## the first transition state in the aqueous cleavage of the Si-O bond of Si(OSiH3)(OH)2-OSiH3 (a cluster model of SiO2) by OH⁻, 2 further explicit waters, etchant at 1 mol/L, associative path; at this point: Si-O forms and H transfer
B3LYP-D4/C-PCM results
Si-O distance (bond to the leaving group): 1.673 Å
magnitude of the imaginary frequency: 192 cm-1
Si-O distance (forming bond): 2.377 Å
angle between the forming bond and the bond to the leaving group: 175 degrees

## alpha-Al2O3 (R-3c), complex formed by a F-on-O substitution and a F-on-O substitution, charge +1, spin 1/2, about C2 symmetry, nucleus: O with 4 Al at 1.80 to 1.99 Å, 1.8 Å from the atom with the most spin, mean of 2 alike, the higher in isotropic coupling's size of 2 such
DD-PBE0 on HSE06 geometries results
remark: this charge is never the stable one
isotropic ¹⁷O hyperfine coupling a: -11.8 MHz
axial ¹⁷O hyperfine coupling b (A∥ = a + 2b): -1.12 MHz
quadrupole coupling eQVzz/h of ¹⁷O: 2.63 MHz
net spin on the atom (in its Voronoi cell): 0.006 electrons